DFT results

Crystal, Space group, Case, Functional, Remark, Smallest-magnitude principal component of the indium-115 hyperfine interaction [MHz], Principal ¹¹⁵In hyperfine coupling constant of intermediate magnitude [MHz], A(¹¹⁵In) principal value (largest in magnitude) [MHz]
bixbyite indium(III) oxide, Ia-3, "defect pair of a substitutional Ga impurity at the In site and a substitutional Zn impurity at the In site, charge 0, spin 1/2, on the In site with 6 O at a mean 2.18 Å and the In site with 6 O at a mean 2.19 Å, about C1 symmetry, nucleus: In with 6 O at 2.13 to 2.21 Å, 2.21 Å from the atom with the most spin", hybrid DFT (HSE06), "a lower, rearranged state exists; the isotropic part lacks core polarization", -99.9, -102, -110
beta-gallium(III) oxide, -, "defect pair of a substitutional In impurity at the Ga site and a substitutional Li impurity at the Ga site, charge -1, spin 1/2, on the Ga site with 4 O at a mean 1.84 Å and the Ga site with 6 O at a mean 2.00 Å, about C1 symmetry, nucleus: In with 6 O at 2.06 to 2.21 Å, part of the defect, 2.17 Å from the atom with the most spin", hybrid DFT (HSE06), the isotropic part lacks core polarization, -96.9, -98.5, -107
ZB indium(III) phosphide, -, "substitutional Ge impurity at the P site, charge 0, spin 1/2, about C1 symmetry, nucleus: In with 3 P at 2.56 to 2.58 Å and 1 Ge at 2.58 Å, 2.58 Å from the atom with the most spin", hybrid DFT (HSE06), sensitive to the k-mesh; the isotropic part lacks core polarization, -77.9, -86.3, -88.8